We ran N12 on a neutral K antisite on the In site (site 2 of 2) in CsKIn2I4 (P2/m, no. 10) (vs. pure elements, 32 atoms/cell) (remark: doubtful: it includes the strain energy of another functional's geometry) and found that its E_f is -2.10 eV.
When a substitutional Cd impurity at the Sr site in Sr2SnO4 (strontium orthostannate) (P42/ncm, no. 138) (site fraction 1/8) is calculated with LAK (remark: doubtful: it includes the strain energy of another functional's geometry), the substitution energy E_sub is 3.97 eV.
We ran rVV10 on Nb2CSe2 (R-3m, no. 166) and found that its elastic modulus C33 is 59.98 GPa, its elastic modulus C44 is 10.94 GPa and its Hill-averaged Poisson ratio is 0.271.
When CaGe3S4 (Pm, no. 6) is calculated with LDA (remark: doubtful: this method may have relaxed the cell to another structure than the given one), the shear modulus (VRH average) is 32.58 GPa and the modulus of elasticity (Hill average) is 80.66 GPa.